| Crystal | Symmetry | Case | Method | Result | expt. |
|---|---|---|---|---|---|
| wurtzite gallium nitride | P63mc, no. 186 | - | AFQMC on cohesion (against r2SCAN) | cohesive energy correction ΔE_coh from AFQMC 0.14 eV/atom | - |
| SnCaBa | Pnma, no. 62 | - | r2SCAN | formation energy from the elements -0.8 eV/atom | - |
| monoclinic ZrO2 | P21/c | (110) surface | r2SCAN | specific surface energy 1.5 J/m2 | ZrO2 (monoclinic, P21/c): mean surface energy 1.9 J/m² (surface enthalpy, derived from experimental data) |
| Al3Fe2Si | Fd-3m, no. 227 | - | BEEF-vdW | magnetic moment per atom 0.0 Bohr magnetons per atom | - |